First-principles data

LiCaP (P63/mmc)
functional: r2SCAN meta-GGA
hole effective mass (harmonic mean over directions): 0.301 mₑ

HfSn2Se6 (C2/m, No. 12)
functional: r2SCAN meta-GGA
hole effective mass (harmonic mean over directions): 0.435 mₑ

Sc2Se3 (R-3, No. 148)
functional: GGA-PBEsol
hole effective mass (harmonic mean over directions): 0.290 mₑ
arithmetic mean of the Voigt and Reuss shear moduli: 32.57 GPa
aggregate Young's modulus Y (VRH): 80.75 GPa
C11: 95.56 GPa
C12: 28.35 GPa

ScGaCO (R-3m, No. 166)
functional: mBJ
hole effective mass (harmonic mean over directions): 0.355 mₑ

Mg2Hg2Se3Te (R3m)
functional: r2SCAN meta-GGA
hole effective mass (harmonic mean over directions): 0.174 mₑ

Rb2PdCd2Cl8 (C2/m, No. 12)
functional: WC
remark: doubtful
hole effective mass (harmonic mean over directions): 3.314 mₑ

CsBrCl2 (P63/mmc)
functional: GGA-PBEsol
remark: doubtful
hole effective mass (harmonic mean over directions): 2.119 mₑ

Cs2AuAs (Cmcm, No. 63)
functional: rev-vdW-DF2
hole effective mass (harmonic mean over directions): 0.835 mₑ

CsBaAs (P4/nmm, No. 129)
functional: r2SCAN meta-GGA
remark: doubtful
hole effective mass (harmonic mean over directions): 1.285 mₑ

Ca2AlGaO5 (Cm, No. 8)
functional: GGA-PBEsol
remark: doubtful
hole effective mass (harmonic mean over directions): 1.309 mₑ

Be2HF3 (C2, No. 5)
functional: GGA-PBEsol
hole effective mass (harmonic mean over directions): 1.871 mₑ
arithmetic mean of the Voigt and Reuss shear moduli: 15.88 GPa
aggregate Young's modulus Y (VRH): 34.38 GPa
Γ-point frequency of the computational cell's topmost phonon branch: 1969 cm^-1
E_mix (ref. BeH2 and BeF2, both I-42d): 32.00 meV atom⁻¹
Poisson's ratio (Voigt–Reuss–Hill average): 0.083

Ga4GeO4 (I-4, No. 82)
functional: r2SCAN meta-GGA
hole effective mass (harmonic mean over directions): 2.257 mₑ

Cd7S3SeTe3 (R3m, No. 160)
functional: r2SCAN meta-GGA
hole effective mass (harmonic mean over directions): 0.263 mₑ

BaSr3Mg2AsP3 (Cm)
functional: r2SCAN meta-GGA
hole effective mass (harmonic mean over directions): 0.553 mₑ
Γ-point frequency of the computational cell's topmost phonon branch: 316.0 cm^-1
E_mix (ref. BaSr3Mg2As4 and BaSr3Mg2P4, both Cm): 1.259 meV atom⁻¹

Hf2SnGeO8 (C222, No. 21)
functional: GGA-PBEsol
hole effective mass (harmonic mean over directions): 2.440 mₑ
arithmetic mean of the Voigt and Reuss shear moduli: 51.27 GPa
aggregate Young's modulus Y (VRH): 140.4 GPa
Γ-point frequency of the computational cell's topmost phonon branch: 815.5 cm^-1
E_mix (ref. HfSnO4 and HfGeO4, both I-4m2): 5.823 meV atom⁻¹
Poisson's ratio (Voigt–Reuss–Hill average): 0.369

SrSiN2 (I-42d, No. 122)
functional: DFT-LDA
hole effective mass (harmonic mean over directions): 1.234 mₑ

Sc2GaAlN4 (P4/mmm, No. 123)
functional: WC
hole effective mass (harmonic mean over directions): 0.260 mₑ

Pb2TeBr2 (R-3m, No. 166)
functional: SCAN+rVV10
hole effective mass (harmonic mean over directions): 0.670 mₑ

AgInSe2O8 (C2/m, No. 12)
functional: r2SCAN meta-GGA
hole effective mass (harmonic mean over directions): 3.997 mₑ

BeAg2SnS4 (I-42m)
functional: MS1
hole effective mass (harmonic mean over directions): 0.385 mₑ

Pb3SnTi2O9 (P4mm)
functional: GGA-PBEsol
remark: doubtful: it relaxed to a cell whose proportions differ from the given one's by over 8%
hole effective mass (harmonic mean over directions): 0.568 mₑ

CuTaO3 (R-3c)
functional: GGA-PBEsol
remark: doubtful
hole effective mass (harmonic mean over directions): 2.324 mₑ

TaRuBi (F-43m, No. 216)
functional: GGA-PBEsol
hole effective mass (harmonic mean over directions): 0.647 mₑ
arithmetic mean of the Voigt and Reuss shear moduli: 57.16 GPa
aggregate Young's modulus Y (VRH): 154.6 GPa
C11: 263.0 GPa
C12: 129.8 GPa

B3GaN4 (P3m1, No. 156)
functional: r²SCAN+D4
hole effective mass (harmonic mean over directions): 0.899 mₑ

CsRbNa2Cd2O4 (Cm, No. 8)
functional: GGA-PBEsol
remark: doubtful
hole effective mass (harmonic mean over directions): 2.413 mₑ

CsAgI2 (P4/nmm, No. 129)
functional: r²SCAN+D4
hole effective mass (harmonic mean over directions): 0.646 mₑ

In3Ga3As4P2 (P3m1, No. 156)
functional: TASK
hole effective mass (harmonic mean over directions): 0.199 mₑ

GaAl2B2N5 (R3m, No. 160)
functional: DFT-LDA
hole effective mass (harmonic mean over directions): 0.878 mₑ

HfSeH2 (R3m, No. 160)
functional: HSE06 hybrid DFT
remark: doubtful
hole effective mass (harmonic mean over directions): 0.640 mₑ

LiHfRhPb (F-43m, No. 216)
functional: DFT-LDA
hole effective mass (harmonic mean over directions): 0.572 mₑ

LiSbS2 (Pnma, No. 62)
functional: rVV10
remark: doubtful
hole effective mass (harmonic mean over directions): 1.066 mₑ

ScY2AlN4 (P2/m, No. 10)
functional: TM
remark: doubtful: the gap is so narrow that the bands may be inverted
hole effective mass (harmonic mean over directions): 0.354 mₑ